Calculated properties

hydroxylated (-111) surface of monoclinic HfO2 with 2.3 terminal and 2.3 bridging OH groups per nm², O atom (in C3H8AlO2; bonded to C and Al, and to Hf of the surface) of the adsorbed product of the step O-AlMe(OiPr)* + H2O → O-Al(OH)(OiPr)* + CH4 (earlier: AlMe2(OiPr) monomer binds at O-H and loses Me as CH4), coverage 0.76 per nm² by r2SCAN on r2SCAN+rVV10 geometries (remark: the product may have lower forms) → Bader charge of O (ground state) -1.36 e, Bader charge of O (with the core hole, counting its charge) -0.79 e, adsorbate's gain of Bader electrons with the core hole (which overstates the charge transfer) 0.18